Calculated properties

crystal, symmetry, theory, remark, theoretical band gap [eV]
monoclinic Ga2CaCl8, #12, r²SCAN+rVV10, -, 4.70
SrPtPuO6, P-31c, HSE06 hybrid DFT, -, 2.04
monoclinic Re2Lu5O12, #12, HSE06 hybrid DFT, -, 0.59
Mg14CdZnO16, Pmmm, HSE06 hybrid DFT, -, 4.10
Zr2Pd2Zn, P4/mbm, r2SCAN meta-GGA, -, 0.00
K3NdPm2Te6, C2/m, HSE06 hybrid DFT, 4f levels left out, 1.86
K2Cr2SnO6, C2/m, HSE06 hybrid DFT, -, 4.78
Ag2NiTi2Se6, P-31m, HSE06 hybrid DFT, -, 0.71
Ti5Zn2Sn, I4/mmm, r2SCAN meta-GGA, -, 0.00
rhombohedral FrCrSe2O8, #148, HSE06 hybrid DFT, -, 4.79
tetragonal MnK2Br5, #107, HSE06 hybrid DFT, -, 1.11
tetragonal ScCs2I5, #107, HSE06 hybrid DFT, -, 3.67
triclinic Ga2Fr2SeS3, #1, HSE06 hybrid DFT, -, 3.86
TbFe2Si2, I4/mmm, r2SCAN meta-GGA, 4f levels left out, 0.00
NaCo(CO3)2, R-3, r²SCAN+U, -, 2.79
trigonal TcCuTlBr6, #149, r²SCAN+rVV10, -, 0.28
triclinic Ba2UO10P2, #2, HSE06 hybrid DFT, -, 4.23
MgFe11O18, P1, HSE06 hybrid DFT, -, 0.94
rhombohedral GaBiK2I6, #146, r²SCAN+rVV10, -, 1.28
cubic AuAgHfMg, #216, HSE06 hybrid DFT, -, 0.00
tetragonal Bi2NiFeHf2, #122, r2SCAN meta-GGA, -, 0.71
PdPtAuIn, F-43m, r2SCAN meta-GGA, -, 0.00
hexagonal GaCoSc, #194, r2SCAN meta-GGA, -, 0.00
orthorhombic AlPt4La, #65, r2SCAN meta-GGA, -, 0.00